First-principles data

the reaction N2H4* → NH2NH* + H* on Ru(0001) precovered with 11.8 F per nm², 1.02 nm² cell by harmonic transition-state theory on optB88-vdW//rev-vdW-DF2 (remark: the same calculation in rev-vdW-DF2 missed its lab check on clean surfaces' barriers; the barrier may be too high, as the path starts above the reactants' lowest state) => log10 of the forward rate constant in s⁻¹ at 200 °C -9.8, log10 of the forward rate constant in s⁻¹ at 300 °C -5.7, log10 of the forward rate constant in s⁻¹ at 400 °C -2.9, log10 of the reverse rate constant in s⁻¹ at 300 °C, per site at unit coverages 3.1
bond-breaking step H2O* → OH* + hydrogen adatom on iridium (111) with a preadsorbed CH2CHCH2 density of 2.9 nm⁻², slab cell with a surface area of 1.03 nm² by harmonic transition-state theory on r²SCAN+rVV10//rev-vdW-DF2 (remark: the same calculation in rev-vdW-DF2 missed its lab check on clean surfaces' barriers) => log10 of the forward rate constant in s⁻¹ at 200 °C 6.0, log10 of the forward rate constant in s⁻¹ at 300 °C 6.8, log10 of the forward rate constant in s⁻¹ at 400 °C 7.3, log10 of the reverse rate constant in s⁻¹ at 300 °C, per site at unit coverages 6.4
MoCl5* → MoCl4* + Cl* on Mo(321) precovered with 5.4 Al/nm², slab cell with a surface area of 1.11 nm² by harmonic transition-state theory on r²SCAN+rVV10//rev-vdW-DF2 (remark: the same calculation in rev-vdW-DF2 missed its lab check on clean surfaces' barriers; it may split as it lands; may be too fast, as any rise to the separated fragments isn't counted) => log10 of the forward rate constant in s⁻¹ at 200 °C 13.0, log10 of the forward rate constant in s⁻¹ at 300 °C 13.1, log10 of the forward rate constant in s⁻¹ at 400 °C 13.0
reaction Rh(EtCp)(cod)* → Rh(cyclo[CCH2CH2CHCHCH2CH2CH])(EtCp)* + H* on Rh(211) precovered with 11.2 H per nm², 1.78 nm² cell, cod: 1,5-cyclooctadiene by harmonic transition-state theory on optB88-vdW//rev-vdW-DF2 (remark: the same calculation in rev-vdW-DF2 missed its lab check on clean surfaces' barriers; an adsorbate's ring lies on the surface, and has nearly left its metal; the barrier may be too high, as the path starts above the reactants' lowest state; may be too fast, as any rise to the separated fragments isn't counted) => log10 of the forward rate constant in s⁻¹ at 200 °C 4.2, log10 of the forward rate constant in s⁻¹ at 300 °C 5.7, log10 of the forward rate constant in s⁻¹ at 400 °C 6.8